First-principles data

When neutral V<sub>Ta</sub> (site 2 of 3) in orthorhombic ordered Ta<sub>1.5</sub>Nb<sub>0.5</sub>WRu (Pmm2) (32-atom cell, from the pure elements) is calculated with optB88-vdW (remark: doubtful: it includes the strain energy of another functional's geometry), the defect formation enthalpy ΔH<sub>f</sub> is 3.76 eV.
We ran HSE06 on neutral V<sub>Te</sub> (site 2 of 2) in orthorhombic Cu<sub>2</sub>Tl<sub>2</sub>GeTe<sub>4</sub> (Fmm2) (36-atom cell, from the pure elements) (remark: doubtful: it includes the strain energy of another functional's geometry) and found that its defect formation enthalpy ΔH<sub>f</sub> is 1.42 eV.
We ran HSE06 on a neutral Xe interstitial in KMgAgS2 (P2/c) (40-atom cell, from the pure elements) and found that its defect formation enthalpy ΔH<sub>f</sub> is 1.75 eV.
We ran r²SCAN+SOC on a neutral Au-on-Ge antisite (site 1 of 3) in Ca2AuCu3Ge4 (P-4m2) (30-atom cell, from the pure elements) (remark: doubtful: it includes the strain energy of another functional's geometry) and found that its defect formation enthalpy ΔH<sub>f</sub> is -0.09 eV.
We ran PET-OMat-S (machine-learned potential) on neutral V<sub>Si</sub> (site 2 of 3) in tetragonal Pd<sub>3</sub>IrSc<sub>2</sub>Si<sub>4</sub> (P-4m2) (40-atom cell, from the pure elements) and found that its defect formation enthalpy ΔH<sub>f</sub> is 0.99 eV.
We ran SevenNet-l3i5 (machine-learned potential) on a neutral Pd-on-Pt antisite in MgZrPtPd (F-43m) (32-atom cell, from the pure elements) and found that its defect formation enthalpy ΔH<sub>f</sub> is 0.71 eV.
When neutral V<sub>Ca</sub> (17-fold site) in triclinic Al<sub>7</sub>Ag<sub>4</sub>Ca<sub>3</sub> (P-1) (28-atom cell, from the pure elements) is calculated with HSE06 (remark: doubtful: it includes the strain energy of another functional's geometry), the defect formation enthalpy ΔH<sub>f</sub> is 2.40 eV.
We ran PBEsol on neutral V<sub>Al</sub> (next to 3 As and 1 Sb) in monoclinic AlGa<sub>2</sub>As<sub>2</sub>Sb (Pm) (24-atom cell, from the pure elements) (remark: doubtful) and found that its defect formation enthalpy ΔH<sub>f</sub> is 2.72 eV.
When a neutral Mg vacancy in MgHf3Pd4 (P4/mmm) (32-atom cell, from the pure elements) is calculated with PET-OMat-S (machine-learned potential), the defect formation enthalpy ΔH<sub>f</sub> is 1.75 eV.
When neutral V<sub>Cl</sub> in rhombohedral ScHCl (R-3m) (24-atom cell, from the pure elements) is calculated with HSE06+D3(BJ) (remark: doubtful: it includes the strain energy of another functional's geometry), the defect formation enthalpy ΔH<sub>f</sub> is 4.69 eV.
We ran PBEsol on neutral Co<sub>W</sub> in tetragonal NiCo<sub>2</sub>W (I-4m2) (36-atom cell, from the pure elements) and found that its defect formation enthalpy ΔH<sub>f</sub> is 0.80 eV.
When neutral V<sub>P</sub> (5-fold site) in orthorhombic Cu<sub>4</sub>La<sub>3</sub>P<sub>4</sub> (Immm) (33-atom cell, from the pure elements) is calculated with LDA (remark: doubtful: it includes the strain energy of another functional's geometry), the defect formation enthalpy ΔH<sub>f</sub> is 3.28 eV.